Computed values

## monoclinic zirconium oxide, Os-for-Zr substitution (OsZr), charge -3, spin 1/2, about C1 symmetry, nucleus: Zr with 7 O at 2.05 to 2.36 Å, 3.65 Å from the atom with the most spin
DFT-HSE06 results
remark: not checked against measurements; this charge is never the stable one
quadrupolar coupling constant of ⁹¹Zr: 29.7 MHz
asymmetry parameter of the electric-field-gradient (EFG) tensor: 0.77

## α-aluminium oxide, Mn-for-Al substitution (MnAl), charge 0, spin 2, about C1 symmetry, nucleus: O with 3 Al at 1.83 to 1.97 Å and 1 Mn at 2.07 Å, 2.07 Å from the atom with the most spin
DFT-HSE06 results
p-orbital spin population in the atom's PAW sphere: 0.028 electrons

## reaction Si₂H₆* → SiH₃SiH₂* + H* on Si-terminated CoSi₂(111) precovered with 3.6 CO per nm², 1.12 nm² cell
harmonic transition-state theory on rev-vdW-DF2 results
remark: this method missed its lab check on clean surfaces' barriers; an adsorbed state may be short-lived
300 °C reverse rate constant per site at unit coverages, log10(k/s⁻¹): 3.5

## clean copper (110) surface, ordered monolayer of the carboxylic acid C19H38O2 (R-COOH → RCOO* + ½ H2, R = octadecyl)
optB88-vdW on rev-vdW-DF2 geometries results
remark: this kind of calculation missed its lab check
grafting density σ with minimum energy per molecule (σ = 3.72, 4.46 or 5.58): 4.46 molecules/nm²